Calculated properties

At the AM05 level, Ba3CaSe2Te2 in Ima2, orthorhombic (remark: doubtful: it includes the strain energy of another functional's geometry) shows an enthalpy of formation of -2.0 eV atom⁻¹.